Calculated properties

We ran RPBE on an N interstitial at the metastable configuration of the coincidence-lattice interface between Al-terminated θ-CuAl2(001) and Ta-terminated WC-type TaN(0001) (1 solute per 1.08 nm², 3:15 surface unit cell match, twist angle 15°, TaN strain 0.1% and -3.7%) (remark: not checked against measurements; an idealized interface, with no sites tried inside the TaN; the clean interface may be only metastable; it's nearly two separate defects in one place; may depend strongly on the coverage) and found that its segregation energy from an interstitial site in bulk CuAl2 (negative if bound) (most stable site) is -0.62 eV. We ran harmonic transition-state theory on RPBE//rev-vdW-DF2 on the reaction Ru(CH2C(CH)CH2)(CO)3* → Ru(CO)3* + CH2C(CH)CH2* on Al/Ru-terminated RuAl(110) (remark: a ligand is bound by another atom than usual; the barrier may be far too high, as the path may not begin at the reactant's lowest pose) and found that its log10 of the forward rate constant in s⁻¹ (200 °C) is 6.4, its log10 of the forward rate constant in s⁻¹ (300 °C) is 7.6 and its log10 of the forward rate constant in s⁻¹ (400 °C) is 8.4. We ran r2SCAN on HSE06 geometries on Mg on Al's site next to interstitial Cu in alpha-Al2O3 in R-3c (charge +1, spin 1/2, about C1 symmetry, nucleus: O with 4 Al at 1.90 to 2.08 Å and 1 Cu at 2.09 Å, 2.09 Å from the atom with the most spin) and found that its quadrupole coupling eQVzz/h of ¹⁷O is 2.02 MHz and its net spin on the atom (in its Voronoi cell) is -0.004 electrons. We ran r2SCAN+rVV10 on polar Pca2₁ HfO2 containing Ca on 6.25% of cation sites together with compensating O-site vacancies on 3.12% of O sites (on a (111) polar-phase template at +2% epitaxial strain, in its own energetically favored orientation, one Hf30Ca2O62 quasirandom configuration) and found that its effective coordination number of Ca is 5.9, its mean bond length of Ca is 2.322 Å, its effective coordination number of Hf is 6.5, its mean bond length of Hf is 2.132 Å, its effective coordination number of O is 3.3 and its mean bond length of O is 2.138 Å.